{"formula": "In8Te4Se3S", "case": "sheet, +3% biaxial strain in its plane", "xc": "PBE0@PBE", "remark": "doubtful", "ionization energy [eV]": 6.2}